{"compound": "rock-salt ZnS", "space_group": "Fm-3m", "method": "r2SCAN", "ρ_calc [g/cm^3]": 4.985, "mean nearest-neighbour distance [Å]": 2.532, "a-axis lattice constant [Å]": 5.064, "average distance from the Zn site to its 6 nearest neighbors [Å]": 2.532, "experimental value": "ZnS (phase not stated): density 4.1 g/cm³ (Ag-activated, small amount)"}
{"compound": "LaMnO3", "space_group": "R-3", "method": "r2SCAN", "remark": "not the ground state", "ρ_calc [g/cm^3]": 6.683, "mean nearest-neighbour distance [Å]": 2.024, "a-axis lattice constant [Å]": 5.591, "length of lattice vector c [Å]": 13.32, "average distance from the Mn site to its 6 nearest neighbors [Å]": 1.998, "experimental value": "LaMnO3 (Pnma): density 6.57 g/cm³"}
{"compound": "CoP2O6", "space_group": "P-31m", "method": "r2SCAN", "remark": "not the ground state", "ρ_calc [g/cm^3]": 4.648, "mean nearest-neighbour distance [Å]": 1.743, "a-axis lattice constant [Å]": 4.480, "length of lattice vector c [Å]": 4.457, "average distance from the P site to its 6 nearest neighbors [Å]": 1.697}
{"compound": "Ba2PtPdPb4", "space_group": "Amm2", "method": "r2SCAN", "ρ_calc [g/cm^3]": 10.08, "mean nearest-neighbour distance [Å]": 3.022, "a-axis lattice constant [Å]": 8.018, "b-axis length [Å]": 4.642, "length of lattice vector c [Å]": 12.43, "average distance from the Pb site to its 8 nearest neighbors [Å]": 3.229}
{"compound": "Hg3ZnS4", "space_group": "Amm2", "system": "Ima2 order", "method": "HSE06", "ρ_calc [g/cm^3]": 6.755, "mean nearest-neighbour distance [Å]": 2.462, "a-axis lattice constant [Å]": 4.092, "b-axis length [Å]": 8.207, "length of lattice vector c [Å]": 11.64}
{"compound": "Sr6Ga2O", "space_group": "Fm-3m", "method": "r2SCAN", "ρ_calc [g/cm^3]": 3.917, "mean nearest-neighbour distance [Å]": 2.804, "a-axis lattice constant [Å]": 10.49, "average distance from the Ga site to its 12 nearest neighbors [Å]": 3.710}
{"compound": "PbI4", "space_group": "I-42m", "method": "r2SCAN+D3(BJ)", "ρ_calc [g/cm^3]": 5.178, "mean nearest-neighbour distance [Å]": 2.790, "a-axis lattice constant [Å]": 6.149, "length of lattice vector c [Å]": 12.12, "average distance from the Pb site to its 4 nearest neighbors [Å]": 2.790}
{"compound": "Pd4CuIn", "space_group": "F-43m", "method": "PBEsol", "ρ_calc [g/cm^3]": 10.38, "mean nearest-neighbour distance [Å]": 2.721, "a-axis lattice constant [Å]": 7.284, "average distance from the Pd site to its 6 nearest neighbors [Å]": 2.575}
{"compound": "MgRuCuZn", "space_group": "Pmmm", "method": "r2SCAN", "ρ_calc [g/cm^3]": 7.700, "mean nearest-neighbour distance [Å]": 2.616, "a-axis lattice constant [Å]": 3.389, "b-axis length [Å]": 3.986, "length of lattice vector c [Å]": 4.060, "average distance from the Ru site to its 12 nearest neighbors [Å]": 2.702}
{"compound": "SnSe2", "space_group": "Pa-3", "method": "r2SCAN+rVV10", "ρ_calc [g/cm^3]": 5.279, "mean nearest-neighbour distance [Å]": 2.590, "a-axis lattice constant [Å]": 7.035, "shortest distance between tin and a neighbouring atom [Å]": 2.991, "experimental value": "SnSe2 (trigonal, P-3m1): density 6.01 g/cm³"}
{"compound": "Bi2TaPO8", "space_group": "P2/c", "method": "r2SCAN", "ρ_calc [g/cm^3]": 7.303, "mean nearest-neighbour distance [Å]": 1.803, "a-axis lattice constant [Å]": 6.053, "b-axis length [Å]": 10.24, "length of lattice vector c [Å]": 6.147, "lattice angle β of the conventional cell [°]": 115.3}
{"compound": "ZrNi4Sb", "space_group": "F-43m", "system": "+1.2% biaxial strain in the (001) plane", "method": "PBEsol", "ρ_calc [g/cm^3]": 9.181, "mean nearest-neighbour distance [Å]": 2.542, "minimum first-shell distance around Sb [Å]": 2.805, "longest Sb bond length in the first coordination shell [Å]": 2.974, "strain perpendicular to the (001) plane [%]": -1.551}
{"compound": "Mn3B", "space_group": "I-42m", "method": "PBEsol", "ρ_calc [g/cm^3]": 8.071, "mean nearest-neighbour distance [Å]": 2.095, "a-axis lattice constant [Å]": 8.338, "length of lattice vector c [Å]": 4.158, "average Mn-site bond length (first coordination sphere) [Å]": 2.436}
{"compound": "Ti7As", "space_group": "I4/mmm", "method": "r2SCAN", "ρ_calc [g/cm^3]": 5.107, "mean nearest-neighbour distance [Å]": 2.780, "a-axis lattice constant [Å]": 3.931, "length of lattice vector c [Å]": 17.26, "average distance from the As site to its 12 nearest neighbors [Å]": 2.869}
{"compound": "AuAg2In2", "space_group": "I4mm", "method": "r2SCAN", "ρ_calc [g/cm^3]": 10.66, "mean nearest-neighbour distance [Å]": 2.825, "a-axis lattice constant [Å]": 3.686, "length of lattice vector c [Å]": 14.72, "average distance from the Ag site to its 9 nearest neighbors [Å]": 2.941}
{"compound": "CoNi4Ru2Si4", "space_group": "P3m1", "method": "PBEsol", "ρ_calc [g/cm^3]": 7.739, "mean nearest-neighbour distance [Å]": 2.350, "a-axis lattice constant [Å]": 3.891, "length of lattice vector c [Å]": 9.952, "average Si-site bond length (first coordination sphere) [Å]": 2.483}